Simulation summary

crystal; space group; case; functional; remark; result
CrB (chromium monoboride); Cmcm; (1 0 0) facet, 8.7 Å film; HSE06; doubtful: it includes the strain energy of another functional's geometry; E_surf 4.5 J/m²
HfTiGaSi2; Cm; -; PET-MAD-S 1.6 (machine-learned potential); -; mixing enthalpy with respect to Immm Hf2GaSi2 and Immm Ti2GaSi2 9.193 meV per atom